First-principles data

Formula, Symmetry, System, Method, Remark, Result
RhSn₂, "I4/mcm, tetragonal", "Ag-on-Rh substitution (Ag_Rh), sublattice concentration 1/8", N12, -, density of electronic states g(E) within roughly 0.4 eV on either side of the Fermi level 0.398 states/eV per atom
PtTa₂S₄Se₂, -, "Br-on-Se substitution (Br_Se) in a sheet, sublattice concentration 1/10", GGA-PBEsol, -, density of electronic states g(E) within roughly 0.4 eV on either side of the Fermi level 0.155 states/eV per atom
LaCoNi, "P6̄m2, hexagonal", "neutral N interstitial (Nᵢ), 24-site supercell", GGA-PBEsol, "doubtful: the average over energy may be far from the value at the Fermi level itself, and can even change the other way", density of electronic states g(E) within roughly 0.4 eV on either side of the Fermi level 1.100 states/eV per atom
LaRuRhAs₂, "I4̄m2, tetragonal", "neutral La monovacancy (V_La), 25-site supercell", r2SCAN-L, -, density of electronic states g(E) within roughly 0.4 eV on either side of the Fermi level 0.527 states/eV per atom
Ca₂MnAlO₅, "Ima2, orthorhombic", "Cl-on-O substitution (Cl_O) (next to 2 Al), sublattice concentration 1/20", r2SCAN+rVV10, -, density of electronic states g(E) within roughly 0.4 eV on either side of the Fermi level 0.036 states/eV per atom; spin polarisation of the electronic states near the Fermi level 99.98 %; total spin magnetic moment of the cell 17 Bohr magnetons; highest spin magnetic moment among all atomic sites 3.632 Bohr magnetons
TiTa2, I4/mmm, "Sn substituting for Ta, 1 in 18", GGA-PBEsol, -, density of electronic states g(E) within roughly 0.4 eV on either side of the Fermi level 1.413 states/eV per atom
Y₂BiO₂, "I4/mmm, tetragonal", "W-on-Bi substitution (W_Bi), sublattice concentration 1/5", SG4, -, density of electronic states g(E) within roughly 0.4 eV on either side of the Fermi level 0.391 states/eV per atom
Sr2TiRuO6, Fm-3m, "K substituting for Sr, 1 in 8", HSE, -, density of electronic states g(E) within roughly 0.4 eV on either side of the Fermi level 0.142 states/eV per atom; spin polarisation of the electronic states near the Fermi level -100 %; total spin magnetic moment of the cell 9 Bohr magnetons; highest spin magnetic moment among all atomic sites 1.425 Bohr magnetons
TiTa2W5, I4/mmm, "Mn substituting for Ti, 1 in 4", HSE, -, density of electronic states g(E) within roughly 0.4 eV on either side of the Fermi level 0.579 states/eV per atom
ScHfPtPd, "F4̄3m, cubic", "neutral Pd monovacancy (V_Pd), 32-site supercell", GGA-PBEsol, -, density of electronic states g(E) within roughly 0.4 eV on either side of the Fermi level 0.857 states/eV per atom
AuAs2F12, P-1, "Se substituting for F (site 5 of 6), 1 in 24", rVV10, -, density of electronic states g(E) within roughly 0.4 eV on either side of the Fermi level 0.153 states/eV per atom
Ti₂CuAl, "P3m1, trigonal", -, GGA-PBEsol, -, density of electronic states g(E) within roughly 0.4 eV on either side of the Fermi level 0.923 states/eV per atom
YIrSi, "Pnma, orthorhombic", "Hf-on-Y substitution (Hf_Y), doped with 25% hafnium", r2SCAN+SOC, -, density of electronic states g(E) within roughly 0.4 eV on either side of the Fermi level 0.365 states/eV per atom
LaAuZn₂Ge, "I4mm, tetragonal", "Ag-on-Au substitution (Ag_Au), sublattice concentration 1/5", HSE, -, density of electronic states g(E) within roughly 0.4 eV on either side of the Fermi level 0.316 states/eV per atom
Nb8RuAl3C4, Imm2, "neutral Nb vacancy (site 2 of 4), 32-atom cell", HSE, -, density of electronic states g(E) within roughly 0.4 eV on either side of the Fermi level 0.311 states/eV per atom
NbW5Mo2, C2/m, "neutral Mo vacancy, 24-atom cell", HSE, -, density of electronic states g(E) within roughly 0.4 eV on either side of the Fermi level 0.451 states/eV per atom